r2SCAN+rVV10 run on C30H32N2O8 (P-1) finished: principal component of the electric field gradient at the nitrogen site = 3.42 ×10²¹ V/m², EFG asymmetry parameter η at the N site = 0.98, absolute value of the nuclear quadrupole coupling constant of nitrogen = 1.69 MHz, highest NQR transition frequency for N = 1.68 MHz
DFT (r2SCAN) run on Cm(OH)2Cl (P21/m) finished: principal component of the electric field gradient at the chlorine site = 2.74 ×10²¹ V/m², EFG asymmetry parameter η at the Cl site = 0.86, absolute value of the nuclear quadrupole coupling constant of chlorine = 5.41 MHz, highest NQR transition frequency for Cl = 3.02 MHz
DFT (r2SCAN) run on stannite CdCu2GeSe4 (I-42m) finished: principal component of the electric field gradient at the germanium site = -0.40 ×10²¹ V/m², EFG asymmetry parameter η at the Ge site = 0.00, absolute value of the nuclear quadrupole coupling constant of germanium = 1.91 MHz, highest NQR transition frequency for Ge = 0.318 MHz, principal component of the electric field gradient at the selenium site = 27.4 ×10²¹ V/m², EFG asymmetry parameter η at the Se site = 0.25
DFT (r2SCAN) run on La3NbO4Se2F2 (Pnma) finished: principal component of the electric field gradient at the niobium site = -13.7 ×10²¹ V/m², EFG asymmetry parameter η at the Nb site = 0.23, absolute value of the nuclear quadrupole coupling constant of niobium = 106 MHz, highest NQR transition frequency for Nb = 17.6 MHz
r2SCAN+rVV10 run on Tl6SeI2Br2 (C2/m) finished: principal component of the electric field gradient at the selenium site = 9.18 ×10²¹ V/m², EFG asymmetry parameter η at the Se site = 0.41, principal component of the electric field gradient at the iodine site = -6.51 ×10²¹ V/m², EFG asymmetry parameter η at the I site = 0.49, absolute value of the nuclear quadrupole coupling constant of iodine = 108 MHz, highest NQR transition frequency for I = 31.2 MHz
DFT (r2SCAN) run on Ag2CuMg (I-4m2) finished: principal component of the electric field gradient at the magnesium site = 0.13 ×10²¹ V/m², EFG asymmetry parameter η at the Mg site = 0.00, absolute value of the nuclear quadrupole coupling constant of magnesium = 0.624 MHz, highest NQR transition frequency for Mg = 0.187 MHz, principal component of the electric field gradient at the copper site = 0.99 ×10²¹ V/m², EFG asymmetry parameter η at the Cu site = 0.00
DFT (r2SCAN) run on Nb2CaN4 (Cmcm) finished: principal component of the electric field gradient at the calcium site = 2.70 ×10²¹ V/m², EFG asymmetry parameter η at the Ca site = 0.55, absolute value of the nuclear quadrupole coupling constant of calcium = 2.66 MHz, highest NQR transition frequency for Ca = 0.552 MHz, principal component of the electric field gradient at the niobium site = 3.41 ×10²¹ V/m², EFG asymmetry parameter η at the Nb site = 0.22
DFT (r2SCAN) run on InZrY2N (P4/mmm) finished: principal component of the electric field gradient at the yttrium site = -11.5 ×10²¹ V/m², EFG asymmetry parameter η at the Y site = 0.33, principal component of the electric field gradient at the zirconium site = -22.2 ×10²¹ V/m², EFG asymmetry parameter η at the Zr site = 0.00, absolute value of the nuclear quadrupole coupling constant of zirconium = 94.7 MHz, highest NQR transition frequency for Zr = 28.4 MHz
DFT (r2SCAN) run on NiCo3As4 (Pm) finished: principal component of the electric field gradient at the nickel site = -0.84 ×10²¹ V/m², EFG asymmetry parameter η at the Ni site = 0.06, absolute value of the nuclear quadrupole coupling constant of nickel = 3.29 MHz, highest NQR transition frequency for Ni = 1.65 MHz
DFT (r2SCAN) run on GaCo2Y (Pmma) finished: principal component of the electric field gradient at the yttrium site = 4.49 ×10²¹ V/m², EFG asymmetry parameter η at the Y site = 0.58, principal component of the electric field gradient at the gallium site = 5.00 ×10²¹ V/m², EFG asymmetry parameter η at the Ga site = 0.49, absolute value of the nuclear quadrupole coupling constant of gallium = 20.7 MHz, highest NQR transition frequency for Ga = 10.7 MHz
DFT (r2SCAN) run on K4HfO4 (P-1) finished: principal component of the electric field gradient at the hafnium site = -10.8 ×10²¹ V/m², EFG asymmetry parameter η at the Hf site = 0.57, absolute value of the nuclear quadrupole coupling constant of hafnium = 880 MHz, highest NQR transition frequency for Hf = 182 MHz
r2SCAN+rVV10 run on Bi3La8AsTe4 (R-3m) finished: principal component of the electric field gradient at the bismuth site = 3.29 ×10²¹ V/m², EFG asymmetry parameter η at the Bi site = 0.04, absolute value of the nuclear quadrupole coupling constant of bismuth = 33.5 MHz, highest NQR transition frequency for Bi = 5.59 MHz, principal component of the electric field gradient at the arsenic site = 0.86 ×10²¹ V/m², EFG asymmetry parameter η at the As site = 0.00